Q: What does r2SCAN+rVV10 with HSE06 band edges give for a Pm-3n Nb3Sn (110) contact on Ima2 Ca2Al2O5 (010) (remark: this method failed a lab check: a barrier's change between two metals on one substrate)?
A: The electron barrier is 1.38 eV and the hole barrier is 3.91 eV.